DFT results

- Pb6SSe5 (space group C2/m): TPSS (remark: doubtful) effective mass of electrons 0.13 m_e